compound; symmetry; theory; result
InGaAs2; #129; PET-OMAD-S (machine-learned potential); formation energy 0.0 eV atom⁻¹
ZnSiPBi; I212121; ωB97X; calculated Eg (direct) 4.482 eV
CdHg2Zn2Te5; #119; HSE06 hybrid DFT; min. optical phonon freq. at Γ (imag. as negative) 23.80 1/cm
CdN6; C2; HSE06 hybrid DFT; calculated band gap Eg 3.4 eV